DFT results

r²SCAN predicts that TiMnCrO6 (#149) (remark: not the ground state; doubtful: the cell's symmetry or starting geometry may have kept it from a lower structure) has a density of states within about 0.2 eV of the Fermi level of 0.375 states/eV per atom.
r2SCAN+D3(BJ) gives TiNbSe2Te2 (#12) a formation energy of -0.83 eV/atom.